DFT results

rev-vdW-DF2 run on trigonal C5 Ge3 Si4 Sn4 (space group No. 156), at 6 GPa finished: change in volume = -6.170 %
r2SCAN run on Cd2Zn3SeTe4 (space group R3m), at 1 GPa finished: change in volume = -1.991 %
PBEsol run on trigonal C2 Si1 Ta1 (space group No. 156), at 3 GPa finished: change in volume = -1.376 %
PBE run on tetragonal Ba1 Ca1 O6 Zr2 (space group No. 123), at 4 GPa finished: change in volume = -2.462 %
r2SCAN run on Zn2InAl3O8 (space group R-3m), at 12 GPa finished: change in volume = -5.463 %
PBE run on rhombohedral Cd5 S4 Se1 (space group No. 160), at 2 GPa finished: change in volume = -3.498 %
rVV10 run on rhombohedral Ge1 S4 Sb2 (space group No. 160), at 3 GPa finished: change in volume = -6.229 %
PBE run on Te2MoO9 (space group P-3m1), at 10 GPa finished: change in volume = -4.703 %
PBEsol run on tetragonal S4 Ti1 Zr1 (space group No. 115), at 4 GPa finished: change in volume = -3.562 %
PBE run on Mn5Si3-type Nb5Si3, at 8 GPa finished: change in volume = -3.882 %
PBE run on tetragonal O4 Rh1 Sr2 (space group No. 139), at 3 GPa finished: change in volume = -2.261 %
PBE run on Cs2PdC2 (space group P-3m1), at 1 GPa finished: change in volume = -4.194 %
PBEsol run on NbZrCN (space group P4/mmm), at 4 GPa finished: change in volume = -1.333 %
r2SCAN run on tetragonal Al2 La1 O6 Y1 (space group No. 123), at 1.5 GPa finished: change in volume = -0.675 %
PBEsol run on Sc2GaAlO6 (space group R3), at 5 GPa finished: change in volume = -2.554 %
PBEsol run on rhombohedral Co3 Mn1 Ni1 (space group No. 160), at 4 GPa finished: change in volume = -1.570 %